First-principles data

Within r²SCAN+rVV10, one CH4 molecule in GeS₂ with an amorphous structure (at rest in the lowest-energy site of one cell, centered 3.81 Å from the nearest atom of the pristine glass, shortest contact H–S 3.12 Å) (remark: a learned potential made the glass) is found to have a harmonic wavenumber of the guest with the glass held still (13th highest mode) of 70 cm-1.